ωB97M-V//ωB97X-D3(BJ) predicts that gaseous HfCl3(OSiH3) (name: trichloro(siloxo)hafnium) has a change in cation energy upon geometry optimization from the neutral structure of -0.64 eV.

B2GP-PLYP-D3(BJ)//ωB97X-D3(BJ) gives the gas-phase dissociative electron attachment e⁻ + InCl3(NHMe2) → InCl2(NHMe2)⁻ + Cl (remark: not checked against measurements) a thermodynamic threshold (T = 0 K) of 1.35 eV.